DFT results

tetragonal Ni3Co3Ru2 (P-4m2, no. 115) by SevenNet-l3i5 (machine-learned potential) -> modulus of rigidity (Hill average) 104.1 GPa, Young's modulus (Voigt–Reuss–Hill average) 272.4 GPa, c11 315.9 GPa, c12 202.9 GPa, c13 193.7 GPa, c33 318.2 GPa
monoclinic zirconium(IV) oxide (P2_1/c, no. 14) by GGA-PBEsol -> modulus of rigidity (Hill average) 90.98 GPa, Young's modulus (Voigt–Reuss–Hill average) 234.0 GPa, Voigt-Reuss-Hill Poisson ratio ν_VRH 0.286, longitudinal acoustic velocity (polycrystalline average) 7.191 km s⁻¹, polycrystalline transverse sound velocity 3.938 km s⁻¹; vs expt.: shear modulus 97 GPa (monoclinic, polycrystal, extrapolated to zero porosity), Young's modulus 240 GPa (monoclinic, ceramic), Poisson's ratio 0.3 (monoclinic, ceramic); ZrO2 (phase not stated): longitudinal speed of sound 7020 m/s (ceramic, sample density 5.70 g/cm3), transverse speed of sound 3660 m/s (ceramic, sample density 5.70 g/cm3)